crystal  space group  case  theory  Voronoi spin population of the atom [electrons]
zinc-blende gallium(III) phosphide  F-43m, cubic  P on the Ga site, charge -1, spin 1/2, about C3v symmetry, nucleus: P with 3 Ga at 2.32 Å, 3.2 Å from the atom with the most spin  r2SCAN on HSE06 geometries  0.026